| Formula | Space group | System | Method | Remark | Result |
|---|---|---|---|---|---|
| NO adsorbed on bare Ru(0001) | - | coverage 0.99 per nm², intact | RPBE | the same calculation in r2SCAN+rVV10 missed its lab check | adsorption energy (negative if bound) -2.23 eV |
| alpha-quartz silicon(IV) oxide | #154 | N–Ga defect pair (N_O–Ga_Si), charge +1, spin 1/2, about C1 symmetry, nucleus: Si with 3 O at 1.59 to 1.63 Å and 1 N at 1.82 Å, 1.82 Å from the atom with the most spin | DFT-HSE06 | the isotropic part lacks core polarization | principal ²⁹Si hyperfine value (smallest in size) 15.5 MHz; principal ²⁹Si hyperfine value (middle in size) 18.6 MHz; principal ²⁹Si hyperfine value (largest in size) 19.4 MHz |
| the reaction MoO2Cl2* + Zn* → MoO2Cl* + ZnCl* on Mo(110) precovered with 14.3 Zn per nm² | - | 1.12 nm² cell | harmonic transition-state theory on RPBE//rev-vdW-DF2 | the barrier may be too low, as DFT didn't follow the whole path; DFT didn't follow the whole path; may be too fast, as any rise to the separated fragments isn't counted | log10 of the forward rate constant in s⁻¹ (200 °C, per site at unit coverages) 11.1; log10 of the forward rate constant in s⁻¹ (300 °C, per site at unit coverages) 11.3; log10 of the forward rate constant in s⁻¹ (400 °C, per site at unit coverages) 11.4 |
| Ia-3 phase of In2O3 with gallium incorporated at 1.56% of its indium sites (4.8×10²⁰ dopants per cm³) | - | periodic array of neutral dopants, site beside 6 O, at the undoped r2SCAN lattice, site symmetry -3 | DFT-r2SCAN | not checked against measurements; another form is close in energy, and other methods may prefer it | mean nearest-neighbor distance of Ga 2.049 Å; displacement of Ga from the lattice site 0.00 Å; mean nearest-neighbor distance of the replaced atom in the undoped host 2.183 Å; mean linear lattice strain if the cell were freed -0.134 %; linear lattice strain per dopant density -2.80 Å³; calculated change in the band gap from the dopants' lattice strain alone 0.023 eV |
| Sb single atom + V_S(top) in free-standing 1T-PtS2 monolayer | - | relaxed adsorption geometry, approach from above, periodic sheet of 47 atoms | r²SCAN+rVV10 | - | highest filled level relative to the vacuum (on the atom's side) -6.06 eV; lowest empty level relative to the vacuum (on the atom's side) -5.80 eV |
| amorphous In-Ga-Zn oxide (In:Ga:Zn = 2:1:1) | - | In atom (bonded to 6 O; 2.79 Å from the defect) at interstitial H (charge +1; as a hydroxyl; nearest metals In at 2.6 Å, In at 2.8 Å, Ga at 2.8 Å, In at 2.9 Å and Ga at 3.1 Å) | HSE06 on r²SCAN geometries | such values missed their lab check, which had only other elements; a learned potential made the glass | quadrupole coupling C_Q of ¹¹⁵In 140 MHz |
| aluminium nitride | #186 | B4 structure, fully relaxed (pure) shear in the (10-10)[0001] system | DFT-r2SCAN | past the first instability in r2SCAN | strain energy (at 28% shear strain) 291.0 meV/atom; strain energy (at 31.5% shear strain) 354.8 meV/atom; strain energy (at 32.4% shear strain) 370.5 meV/atom; strain energy (at 33.2% shear strain) 383.1 meV/atom |
| perovskite CaTiO3 with 2 substitutional La_Ca and 1 V_Ca in 8 formula units | - | lowest arrangement found, stress-free, space group Pmm2, pseudocubic axes a ≤ b ≤ c | DFT-PBEsol | not checked against measurements; the perovskite cell's tilts and polarity may come from its cation order; includes local shifts around the defects | mean polar displacement of Ti along a 0.000 Å; mean polar displacement of Ti along b 0.000 Å; mean polar displacement of Ti along c 0.147 Å |
| Ag(100) substrate with a pseudomorphic Ni coating | - | 1 ML thick | r²SCAN+rVV10 | - | work function 4.50 eV; shortest distance from the first layer to substrate Ag 2.64 Å; Bader charge per atom of the first layer 0.10 e; magnitude of the top layer's Hirshfeld spin moment per atom 0.94 μB; top layer's d-band centre relative to the Fermi level -1.48 eV |
| CH2(SiCl3)2⁺(g) → SiCl3CHSiCl3⁺(g, rearranged) + H(g) | - | parent molecule: bis(trichlorosilyl)methane | ωB97M-V//ωB97X-D3(BJ) | not checked against measurements | dissociation energy at 0 K 2.36 eV |
| bare Pt(111) surface | - | one impact of a neutral 6.8 eV Xe atom, polar angle of incidence 30°, impact parameters of 1.91 Å and 0.58 Å with respect to two first-layer Pt atoms, surface temperature 0 K, depth counted downward from the top host atom | r²SCAN molecular dynamics | one trajectory, not a mean | gain in potential energy (at 1.3 fs) -0.06 eV; gain in potential energy (at 24 fs) -0.11 eV; gain in potential energy (at 44.4 fs) -0.11 eV; gain in potential energy (at 64.9 fs) 0.20 eV; gain in potential energy (at 86.6 fs) 1.66 eV; gain in potential energy (at 119.7 fs) 3.64 eV |
| F_O defect in a-In-Ga-Zn-O with a cation ratio of In:Ga:Zn = 1:2:1 | - | at an O site originally bonded to Ga at 1.83 Å, Zn at 1.91 Å, Ga at 1.97 Å, Fermi level at the conduction band minimum, against ½F2 and ½O2 | HISS | a learned potential made the glass; not checked against measurements; one site in one model; may include the glass's own relaxation; the ion has left its site, so it's more like an interstitial near a neutral vacancy | formation energy (charge -1) 0.22 eV |
| hydroxylated monoclinic-phase ZrO2 (-111), bridging OH site density 4.5 per nm² | - | reaction O-Zr(NMe2)3* + O3 → O-Zr(NMe2)2(NMeCH2-OOOH)* (oxidant's insertion; following O-H* + Zr(NMe2)4 → O-Zr(NMe2)3* + HNMe2; the grafted Zr is bonded to two O of the surface), in-plane supercell area 1.33 nm² | HSE06-D3(BJ)//r²SCAN+rVV10 | not checked against measurements; a higher saddle may lie on the way; a lower path may exist; an electron probably moves on adsorption; one determinant describes ozone poorly; the surface has already gained unpaired spins | activation barrier (from the adsorbed state) 1.22 eV |
| gaseous B(NH2)2 | - | name: diamidoboron | binary-encounter-Bethe (BEB) theory on Hartree-Fock orbitals with an ωB97M-V threshold | not checked against measurements | total electron-impact ionization cross section at 50 eV 6.70 Å²; total electron-impact ionization cross section at 70 eV 7.10 Å²; total electron-impact ionization cross section at 100 eV 6.93 Å²; total electron-impact ionization cross section at 200 eV 5.53 Å²; total electron-impact ionization cross section at 500 eV 3.26 Å²; total electron-impact ionization cross section at 1000 eV 1.98 Å² |
| clean α-Al2O3(0001) | - | Cl atom (bonded to Al of the surface) of the adsorbed product of the step MoCl5 → MoCl4* + Cl*, coverage 0.73 × 10¹⁴ cm⁻² | HSE06 ΔSCF on r²SCAN+rVV10 geometries | its lab check passed, but had no case like this; the product may have lower forms | core-level Cl 2p3/2 binding energy (from the vacuum level of the adsorbate-free surface, calibrated to one measured line) 203.47 eV |
| an extra Cu atom in amorphous SiO2 of low density | - | charge 0, mean over cells' lowest sites | r²SCAN+rVV10 on r²SCAN geometries | not checked against measurements; the glass is a bond-switching model | solution energy (against bulk Cu) 3.57 eV; solution energy (against a free Cu atom) -0.56 eV |
| Ni(P2O7)(H2O)4²⁻ ion in water solution | - | octahedral, triplet, ligand bound by 2 phosphoryl O; ligand, in any protonation state: pyrophosphate | B3LYP-D4/C-PCM with no outer waters | - | highest harmonic wavenumber 3826 cm-1 |
| CH3C(CH)CH3* → CH3C(C)CH3* + H* on Rh(111) | - | - | RPBE//rev-vdW-DF2 | - | activation barrier from the adsorbed reactant 0.11 eV |
| isolated neutral Mo–Sn atom pair | - | lowest potential curve found, separated-atom asymptote set to zero | scalar-relativistic r²SCAN | not checked against measurements | interaction energy (0.35 Å apart) 8309.0 eV; interaction energy (0.4 Å apart) 5697.1 eV; interaction energy (0.45 Å apart) 4074.4 eV; interaction energy (0.5 Å apart) 3020.3 eV; interaction energy (0.6 Å apart) 1737.5 eV; interaction energy (0.7 Å apart) 1011.8 eV |
| carbon-doped oxide (SiCOH) with two CH3 for every three Si (amorphous Si27C18O45H54 model) | - | one NH3 molecule, most stable site in a single supercell, center 2.11 Å from the nearest unperturbed host atom, shortest guest–host distance d(H–H) = 2.22 Å | r²SCAN+rVV10 | not checked against measurements; the glass is a bond-switching model | solution energy (from the free gas, negative if bound) -0.39 eV; zero-point correction to the solution energy 0.06 eV |
| gas-phase dissociation BMe2(OSiMe3) → BMe2 + OSiMe3 | - | - | B2GP-PLYP-D3(BJ)//ωB97X-D3(BJ) | not checked against measurements | bond dissociation energy at 0 K 6.44 eV |
| SiC (polytype 3C, space group F-43m, dopant Sb, C-site dopant occupancy 6.25%, concentration 3.0×10²¹ cm⁻³) | - | without spin-orbit coupling, periodic arrangement of neutral dopant atoms, undoped bulk r2SCAN cell dimensions | TASK on r²SCAN geometries | the same calculation in HSE06 missed its lab check; the mass is rough, as the band is strongly mixed | optical effective mass of the electrons 0.375 m_e; unscreened plasma energy 3.33 eV |
| bilayer of MoSSe (Se-Mo-S from the bottom) on MoSe2 sliding from AbA BcB to AbA CaC stacking | - | atomic planes listed from the bottom, A/B/C for anions, layers strained to share one in-plane unit cell | HSE06-D3(BJ) on r²SCAN+rVV10 geometries | not checked against measurements | change in the electrostatic potential step (vacuum above minus below) 80.9 mV; switchable 2D polarization (half the magnitude of the change in the vertical dipole per area) 0.358 pC/m |
| gas-phase reaction Si(NHiPr)(OMe)3 → Si(OMe)3 + NHiPr | - | - | a collision-limit estimate on ωB97M(2)//PBE0-D3(BJ) | not checked against measurements | log10 of an upper bound on the high-pressure rate constant in s⁻¹ (200 °C) -30.9; log10 of an upper bound on the high-pressure rate constant in s⁻¹ (300 °C) -21.9; log10 of an upper bound on the high-pressure rate constant in s⁻¹ (400 °C) -15.6 |